Formula	Symmetry	System	Functional	Remark	Result
sodium yttrium tetrafluoride	R-3m, #166	-	PET-MAD-S 1.6 (machine-learned potential)	-	elastic modulus C44 30.80 GPa; Poisson's ratio (Hill) 0.237; polycrystalline longitudinal sound velocity 5.323 km/s; shear sound speed (polycrystalline) 3.126 km/s; Debye characteristic temperature from elastic data 430.2 K
NbPb2ScO6	Pmm2, #25	(010)-plane biaxial strain: -3%	PBE	-	volume 14.0 A^3/atom
AgSbOSe	P3m1, #156	-	r2SCAN	doubtful: it includes the strain energy of another functional's geometry	heat of formation -0.18 eV atom⁻¹
Zn2NBr	P3m1	-	vdW-DF-cx	-	lowest zone-center optical phonon frequency (negative if imaginary) 78.71 cm⁻¹
Fe3Rb5O6	I-42d, #122	-	r2SCAN	-	maximum atom-resolved spin moment 3.840 Bohr magnetons
Zn3PbSe2Te2	Pm, #6	-	r2SCAN	-	calculated min. direct gap 1.437 eV
Y3Au4	R-3	-	PBEsol	-	electronic DOS in a window of about ±0.4 eV centered on the Fermi energy 0.602 states/eV per atom
PtPdCl8	Imm2	-	PW91	doubtful: it includes the strain energy of another functional's geometry	heat of formation -0.33 eV atom⁻¹
Al5Ag5Eu2	Pmmm, #47	-	PBE+U	-	calculated gap between occupied and unoccupied bands at the sampled k-points (may overestimate the band gap, reported as 0 below 0.1 eV) 0.00 eV
TiCrAgS4	P2/m, #10	-	PBEsol	-	theoretical density 4.432 g/cm³; mean nearest-neighbour distance 2.412 Å; a-axis length 5.803 Å; b-axis lattice constant 3.413 Å; lattice constant c 6.361 Å; lattice angle β of the conventional cell 92.30 deg
W7Mo	C2/m	+1.6% uniaxial strain along [010]	PBE	-	a-axis length 5.480 Å; b-axis lattice constant 9.133 Å; lattice constant c 5.483 Å; theoretical density 17.74 g/cm³; mean nearest-neighbour distance 2.740 Å; shortest W–X distance (X in the first shell) 2.740 Å
CrPSe4	-	sheet, +6% biaxial strain in its plane	LDA	-	conduction band minimum below the vacuum level 5.36 eV